DFT results

With r2SCAN meta-GGA, we obtain for orthorhombic Mg3RuGa2 [Immm] a hyperbolic bandwidth of 0.00 eV and an avg. Im ε_inter for λ from 800 to 2500 nm of 28.